formula	symmetry	case	method	SHG walk-off angle (best PM direction, 1064 nm fundamental) [deg]	refractive-index anisotropy at 1064 nm	shortest phase-matched second-harmonic wavelength [nm]
SrSiTeO6	P312, No. 149	wavelength: 1064	crystal optics for second-harmonic generation (r2SCAN's bands, shifted to HSE06's gap)	3.4	0.127	233
Te2O5	P21	wavelength: 1064	crystal optics for second-harmonic generation (r2SCAN's bands, shifted to HSE06's gap)	5.2	0.257	404